Simulation summary

crystal & case & functional & remark & k_B T² d ln k_des/dT for molecular desorption at 250 °C [eV] & log10 k_des (k_des in s⁻¹) for desorption of the intact molecule at 150 °C & log10 k_des (k_des in s⁻¹) for desorption of the intact molecule at 250 °C & log10 k_des (k_des in s⁻¹) for desorption of the intact molecule at 350 °C \\
\hline
amorphous HfO2 with 6.7 OH per 100 Å² of surface & HfCl4 adsorbed on a full inhibitor layer of 1,2,4-triazole (bound by triazole + OH* → C2H2N3* + H2O; 4.2 per nm²), less one molecule per cell,, 1.19 nm² periodic slab model & transition-state theory on ωB97M-V//r2SCAN+rVV10 & not checked against measurements; one patch of a glass that a learned potential made; the adsorbed precursor has a lower state, perhaps behind a barrier; with estimated vibrations & 1.49 & -0.3 & 3.1 & 5.4 \\